Within r2SCAN+D3(BJ), RbMgSb (P4/nmm) is found to have a direction-averaged hole mass mh (harmonic mean) of 0.526 m₀.
Ta2PtAl3 (P63/mmc) was studied in PET-OMat-S (machine-learned potential), where its second-order elastic constant C44 equals 96.50 GPa, its νH equals 0.258, its longitudinal wave speed cL in a polycrystal equals 5.207 km s⁻¹, its polycrystalline transverse sound velocity equals 2.973 km s⁻¹ and its ΘD (elastic) equals 393.8 K.
The V_Au^0 defect in SrAuZnGa2 (I-4m2) (25-atom supercell, referenced to the pure elements) was studied in GGA-PBEsol, where its E_form equals 1.44 eV.
Within r2SCAN meta-GGA, Ti2Co3Ni (R-3m) is found to have a unit-cell parameter a of 4.675 Å and a c-axis length of 11.37 Å.
The Al_Sn defect (10-fold site) in Pt2Sn3 (P63/mmc) (Al doping level: 4.17%) was studied in r2SCAN meta-GGA, where its unit-cell parameter a equals 4.350 Å, its c-axis length equals 13.04 Å, its average bond length at the dopant site (10 nearest neighbors) equals 2.971 Å and its relative variation of the volume per atom equals -1.022 %.
A neutral La vacancy in La2Ni4GeSi3 (P-4m2) (30-atom cell, from the pure elements) was studied in SevenNet-l3i5 (machine-learned potential), where its E_form equals 3.81 eV.
Zn4Si3GeO12 (P-1) was studied in GGA-PBEsol, where its electron band mass equals 0.30 m₀.
Within GGA-PBEsol, the V_O^0 defect (4-fold site) in ZnSiO3 (Pnma) (simulation box of 40 atoms) is found to have a calculated largest spacing between adjacent energy levels near the Fermi level of 2.490 eV and a calculated energy gap between occupied and unoccupied states of 2.490 eV.
The (11-20) surface plane of Ni2AuSn4 (R-3m) (10.5-Å-thick slab) was studied in HSEsol, where its work function Φ equals 4.63 eV.
Within HSEsol, the (001) surface plane of AuAgSn2 (P21/m) (21.1-Å-thick slab) is found to have a work function Φ of 4.24 eV.
Within DFT-LDA, the Cu_Sn defect in Pb2SnSe2Te (P3m1) (sublattice concentration 1/4) (remark: doubtful: it includes the strain energy of another functional's geometry) is found to have a substitution energy of 1.28 eV.
Within GGA-PBEsol, a neutral O vacancy (site 3 of 4) in Al2V2O7 (C2/c) (44-atom cell) is found to have a mean outward NN displacement Δr around the defect of 0.365 Å and a maximum host-atom displacement Δr_max of 0.762 Å.
SrPd2In (P63/mmc) was studied in PET-OMat-S (machine-learned potential), where its lowest zone-center optical phonon frequency (negative if imaginary) equals 37.92 cm^-1.
Within PET-MAD-S 1.6 (machine-learned potential), the (110) surface plane of TaPtCuZn (F-43m) (17.4-Å-thick slab) is found to have a specific surface energy of 1.92 J/m^2.
Within GGA-PBEsol, pyrochlore In2Si2O7 is found to have a formation energy per atom of -2.29 eV atom⁻¹.
The Mn_Fe defect in AgFeS2O8 (C2/m) (sublattice concentration 1/4) was studied in PBEsol+DMFT (remark: not the ground state), where its largest persistent d-electron local moment in the paramagnet equals 4.747 μ_B and its largest instantaneous d-shell magnetic moment equals 4.771 μ_B.